Calculated properties

With DFT (PBEsol), we obtain for hexagonal intermetallic Mg₄IrPtAl₂ (P6̄m2, hexagonal) a cell length a of 4.342 Å and a unit-cell parameter c of 8.537 Å.
Calculations on Sb_{Hg} (next to 4 Te) in orthorhombic CdHg₂STe₂ (Imm2, orthorhombic) (substitution level 1/10) with DFT (r2SCAN) yield a cell length a of 4.495 Å, a cell length b of 4.556 Å, a unit-cell parameter c of 19.14 Å, a mean dopant–neighbour distance over the 4 closest atoms of 2.981 Å and a volumetric strain based on volume per atom of 2.193 %.
With DFT (r2SCAN), we obtain for Pb_{In} in trigonal ordered In₀.₅Ga₀.₅Sb (P3m1, trigonal) (substitution level 1/9) a cell length a of 4.501 Å, a unit-cell parameter c of 7.397 Å, a mean dopant–neighbour distance over the 4 closest atoms of 2.919 Å and a volumetric strain based on volume per atom of 1.091 %.
Calculations on tetragonal intermetallic MgLaSn (P4/nmm, tetragonal) with DFT (r2SCAN) yield a cell length a of 4.654 Å, a unit-cell parameter c of 7.892 Å, a theoretical density of 5.478 g cm⁻³, a mean nearest-neighbour distance of 3.099 Å and a closest atom–atom distance of 2.984 Å.
Calculations on triclinic sodium gold lead selenide (NaAuPbSe₂) (P1̄, triclinic) with DFT (r2SCAN) yield a cell length a of 4.895 Å, a cell length b of 7.328 Å and a unit-cell parameter c of 7.862 Å.
Calculations on vanadium substituting for tungsten in cubic tungsten nitride (WN₂) (Fd3̄m, cubic) (dopant: V, 25%) with DFT (r2SCAN) yield a cell length a of 8.433 Å, a mean dopant–neighbour distance over the 4 closest atoms of 1.783 Å and a volumetric strain based on volume per atom of -2.487 %.
Calculations on Ta substituting for Sc in Y2ScAg (P4/mmm) (1 in 8) with DFT (r2SCAN) yield a cell length a of 3.519 Å, a unit-cell parameter c of 8.429 Å, a mean dopant–neighbour distance over the 12 closest atoms of 3.337 Å and a volumetric strain based on volume per atom of -1.962 %.
Calculations on Sc4TiN4 (I4/m) with DFT (r2SCAN) yield a cell length a of 7.014 Å and a unit-cell parameter c of 4.501 Å.
With DFT (PBEsol), we obtain for Fe2Pt4Ni3 (C2/m) a cell length a of 8.191 Å, a cell length b of 3.755 Å, a unit-cell parameter c of 7.847 Å, a theoretical density of 15.35 g cm⁻³, a mean nearest-neighbour distance of 2.564 Å and a conventional-cell β of 106.7 deg.
With DFT (r2SCAN), we obtain for Co substituting for Cu in Ti4CuGaN2 (P-6m2) (1 in 4) a cell length a of 2.974 Å, a unit-cell parameter c of 13.07 Å, a mean dopant–neighbour distance over the 12 closest atoms of 2.807 Å and a volumetric strain based on volume per atom of -0.951 %.
Calculations on Pb_{Al} (next to 6 Al, 3 Co, 4 Ir and 1 Pt) in triclinic intermetallic Ir₂Co₂PtAl₅ (P1̄, triclinic) (substitution level 1/15) with DFT (r2SCAN) yield a cell length a of 4.047 Å, a cell length b of 5.206 Å, a unit-cell parameter c of 7.062 Å, a mean dopant–neighbour distance over the 14 closest atoms of 2.834 Å and a volumetric strain based on volume per atom of 3.075 %.
With DFT (r2SCAN), we obtain for a sheet of InGaSTe a cell length a of 3.968 Å and a thickness d from the bottommost to the topmost atom of 5.082 Å.